Simulation summary

compound & system & theory & remark & segregation energy from a substitutional site in bulk Al (negative if bound) [eV] \\
\hline
Ga at the Σ9 (221)[1-10] symmetric tilt grain boundary in fcc Al & substituting for Al 0.6 Å from the boundary plane, one solute atom per 0.96 nm² & r²SCAN & this method missed its lab check & -0.22 \\